Computed values

CdAsP [#24] by ensemble Monte Carlo (on r2SCAN's valleys corrected by HSE06) => average electron velocity over the first 50 nm at 100 kV/cm 2.51 10⁷ cm/s, electron drift velocity at 100 kV/cm 0.50 10⁷ cm/s
AgMgInSe3 [#8] by ensemble Monte Carlo (on r2SCAN's valleys corrected by HSE06) => average electron velocity over the first 50 nm at 100 kV/cm 3.33 10⁷ cm/s, electron drift velocity at 100 kV/cm 0.99 10⁷ cm/s